Computed values

* (101)-oriented Sr6Sb3O2 surface in I4/mmm, 4.9-Å-thick slab: r2SCAN workfunction 2.99 eV
* Ti2Ta, (10-11) film, about 9 Å thick, with Zr for the outermost Ti: r2SCAN workfunction 4.22 eV
* Ni4Zn, (110)-oriented film, thickness ≈ 12 Å, indexed as {210} in the underlying cubic cell, Pt substituted for the outermost Ni: HSE06 (remark: doubtful) workfunction 4.66 eV
* (001)-oriented EuPtGe surface in P213, 9.7-Å-thick slab: HISS (remark: doubtful: the cells may differ in a second way, such as a distortion that only some of them made, so their differences needn't come from the stated change) workfunction 3.84 eV
* LaNiCuSi2, (100)-oriented film, ~8 Å thick, indexed on the ordered crystal's axes, outermost Cu replaced by Zn: HISS+SOC workfunction 4.10 eV
* (100)-oriented Au2CuSn3 surface in C2/m, 13.0-Å-thick slab: r²SCAN+SOC workfunction 4.62 eV
* (010)-oriented Zr2ZnAl surface in Amm2, 6.7-Å-thick slab: PBEsol workfunction 3.52 eV
* (100)-oriented BaLaBi surface in I4/mmm, 9.9-Å-thick slab: MS-PBEl workfunction 2.24 eV